First-principles data

4H-silicon carbide (No. 186), Si_C–Ti_Si complex, 4H polytype, charge +3, Cs symmetry by RPBE at r2SCAN's lattice (remark: the ground state's spin is unsure) → average Si–C bond length over 3 bonds to the defect Si 1.857 Å